Task: estimate the GFN1-xTB (tight binding) result for zinc-blende SiC (-0.5% biaxial strain in the (111) plane).
Answer: ΔE vs. the undeformed cell 0.865 meV per atom and mean in-plane stress σ_∥ (positive = tensile) -2.507 GPa

Q: What does DFT-PBEsol give for a sheet of BSb (-1% biaxial strain in its plane)?
A: The ΔE vs. the undeformed cell is 5.096 meV per atom and the avg. in-plane σ_2D (tension > 0) is -1.414 N/m.

Task: estimate the MACE-MPA-0 (machine-learned potential) result for Nb3Mo3CoAg (R3) (+0.75% biaxial strain in the (0001) plane).
Answer: ΔE vs. the undeformed cell 1.182 meV per atom and mean in-plane stress σ_∥ (positive = tensile) 1.555 GPa

Q: What does CHGNet 0.3.0+D3(BJ) (machine-learned potential) give for a two-dimensional (2D) nanosheet of NbReS4 (+0.8% biaxial strain in its plane)?
A: The ΔE vs. the undeformed cell is 1.175 meV per atom and the avg. in-plane σ_2D (tension > 0) is 0.881 N/m.

Task: estimate the DFT-PBE result for Cs2TlBiBr6 (Fm-3m) (+1.5% biaxial strain in the (001) plane, other dimensions held).
Answer: ΔE vs. the undeformed cell 1.939 meV per atom and mean in-plane stress σ_∥ (positive = tensile) 0.481 GPa

Q: What does GFN1-xTB (tight binding) give for ordered Si0.5Ge0.5 (P21/m) (+1.2% biaxial strain in the (001) plane)?
A: The ΔE vs. the undeformed cell is 3.046 meV per atom and the mean in-plane stress σ_∥ (positive = tensile) is 1.740 GPa.

Task: estimate the DFT-PBEsol result for a two-dimensional (2D) nanosheet of SnTe (+1.5% uniaxial strain in its plane, at right angles to a shortest lattice vector, other dimensions held).
Answer: ΔE vs. the undeformed cell 1.680 meV per atom and uniaxial membrane stress (negative in compression) 0.713 N/m

Task: estimate the PET-MAD-S 1.6 (machine-learned potential) result for InGaPAs (P3m1) (-3% uniaxial strain along [0001]).
Answer: ΔE vs. the undeformed cell 9.337 meV per atom and uniaxial stress (tension positive) -4.085 GPa

Q: What does MEAM (force field) give for Fe3CoMnNi (P4mm) (+1.2% shear strain between [001] and [110])?
A: The ΔE vs. the undeformed cell is 0.393 meV per atom and the shear stress τ is 0.904 GPa.

Task: estimate the DFT-PBEsol result for WZ InP (+0.8% uniaxial strain along [1-100]).
Answer: ΔE vs. the undeformed cell 0.427 meV per atom and uniaxial stress (tension positive) 0.707 GPa

Q: What does PBE+D3(BJ) give for WZrS3Se (P3m1) (+1.2% biaxial strain in the (0001) plane)?
A: The ΔE vs. the undeformed cell is 3.823 meV per atom and the mean in-plane stress σ_∥ (positive = tensile) is 2.566 GPa.

Q: What does DFT-PBE give for a two-dimensional (2D) nanosheet of CoIrCl6 (+1.5% biaxial strain in its plane)?
A: The ΔE vs. the undeformed cell is 2.988 meV per atom and the avg. in-plane σ_2D (tension > 0) is 0.899 N/m.

Q: What does PET-MAD-S 1.6 (machine-learned potential) give for Sr2Hg4CdIn (R-3m) (+1.6% uniaxial strain along [1-100])?
A: The ΔE vs. the undeformed cell is 0.479 meV per atom and the uniaxial stress (tension positive) is 0.324 GPa.

Task: estimate the PET-MAD-S 1.6+D3(BJ) (machine-learned potential) result for Cu2Ti3TeP6O24 (R3) (+3% biaxial strain in the (0001) plane).
Answer: ΔE vs. the undeformed cell 12.77 meV per atom and mean in-plane stress σ_∥ (positive = tensile) 5.506 GPa

Q: What does DFT (LDA) give for a two-dimensional (2D) nanosheet of BN (+1.5% biaxial strain in its plane)?
A: The ΔE vs. the undeformed cell is 13.64 meV per atom and the avg. in-plane σ_2D (tension > 0) is 5.181 N/m.

Q: What does DFT-PBE give for WN2 (P63/mmc) (-1.2% uniaxial strain along [0001])?
A: The ΔE vs. the undeformed cell is 3.823 meV per atom and the uniaxial stress (tension positive) is -10.34 GPa.

Task: estimate the DFT-PBE result for Hf3ZrSi4S4 (I4mm) (+0.8% biaxial strain in the (100) plane) (remark: doubtful).
Answer: ΔE vs. the undeformed cell 1.886 meV per atom

Task: estimate the PET-OMat-S+D3(BJ) (machine-learned potential) result for K2NiAs2 (Cmcm) (+2.4% biaxial strain in the (100) plane).
Answer: ΔE vs. the undeformed cell 6.238 meV per atom and mean in-plane stress σ_∥ (positive = tensile) 1.093 GPa

Task: estimate the PET-OMAD-S (machine-learned potential) result for Pb3Sn3STe5 (Pmmm) (+1.5% uniaxial strain along [001]).
Answer: ΔE vs. the undeformed cell 0.739 meV per atom and uniaxial stress (tension positive) 0.500 GPa

Task: estimate the DFT (LDA) result for T2-MgAl2C2 (P-3m1) (-1.6% biaxial strain in the (11-20) plane).
Answer: ΔE vs. the undeformed cell 5.930 meV per atom and mean in-plane stress σ_∥ (positive = tensile) -5.359 GPa

Task: estimate the MACE-MPA-0 (machine-learned potential) result for Pb6HgZnSe8 (P2/m) (+2.4% biaxial strain in the (001) plane, other dimensions held).
Answer: ΔE vs. the undeformed cell 6.493 meV per atom and mean in-plane stress σ_∥ (positive = tensile) 1.380 GPa

Q: What does PBE+D3 give for trigonal Se (P3221) (+1% biaxial strain in the (0001) plane, other dimensions held)?
A: The ΔE vs. the undeformed cell is 0.431 meV per atom and the mean in-plane stress σ_∥ (positive = tensile) is 0.270 GPa.

Task: estimate the rigid-ion Morse (force field) result for MgZn3O4 (P3m1) (-1% uniaxial strain along [0001]).
Answer: ΔE vs. the undeformed cell 0.284 meV per atom and uniaxial stress (tension positive) -0.746 GPa

Task: estimate the CHGNet 0.3.0 (machine-learned potential) result for InAlPSb (R3m) (-2% biaxial strain in the (0001) plane) (remark: doubtful: it relaxed to a cell whose proportions differ from the given one's by over 8%).
Answer: ΔE vs. the undeformed cell 3.011 meV per atom and mean in-plane stress σ_∥ (positive = tensile) -0.697 GPa

Q: What does r2SCAN+rVV10 give for YSeH (P-6m2) (+1.2% uniaxial strain along [11-20])?
A: The ΔE vs. the undeformed cell is 1.159 meV per atom and the uniaxial stress (tension positive) is 1.921 GPa.

Task: estimate the PET-OMAD-S (machine-learned potential) result for Co3NiSi8 (Pm-3m) (-4.5% biaxial strain in the (110) plane).
Answer: ΔE vs. the undeformed cell 58.80 meV per atom and mean in-plane stress σ_∥ (positive = tensile) -18.40 GPa

Task: estimate the CHGNet 0.3.0 (machine-learned potential) result for HfTi3AlN3 (P-3m1) (+1% uniaxial strain along [0001], other dimensions held).
Answer: ΔE vs. the undeformed cell 0.757 meV per atom and uniaxial stress (tension positive) 2.076 GPa

Task: estimate the DFT-PBE result for GaAlO3 (R3c) (-3% uniaxial strain along [0001]).
Answer: ΔE vs. the undeformed cell 9.120 meV per atom

Task: estimate the PET-OMat-S (machine-learned potential) result for Li2InSb (P4/mmm) (+2.4% biaxial strain in the (001) plane) (remark: doubtful: it relaxed to a cell whose proportions differ from the given one's by over 8%).
Answer: ΔE vs. the undeformed cell 2.992 meV per atom and mean in-plane stress σ_∥ (positive = tensile) -0.011 GPa

Q: What does DFT-PBE give for Cd2ZnSeTe2 (Imm2) (+3% biaxial strain in the (100) plane)?
A: The ΔE vs. the undeformed cell is 12.50 meV per atom and the mean in-plane stress σ_∥ (positive = tensile) is 2.068 GPa.

Q: What does rev-vdW-DF2 give for SnGe3S2Se2 (Pm) (-1.6% biaxial strain in the (001) plane)?
A: The ΔE vs. the undeformed cell is 3.641 meV per atom and the mean in-plane stress σ_∥ (positive = tensile) is -1.512 GPa.

Q: What does DFT (LDA) give for ordered Sn0.5Si0.5C (P63mc) (-1.5% uniaxial strain along [0001], other dimensions held) (remark: doubtful: it includes the strain energy of another functional's geometry)?
A: The ΔE vs. the undeformed cell is -5.468 meV per atom.